First-principles data

| Formula | Space group | Case | Functional | Computed band gap [eV] |
|---|---|---|---|---|
| PbSn4CdSe6 | P2/m | cell parameters taken from PbSn4ZnSe6 | optB88-vdW | 0.00 |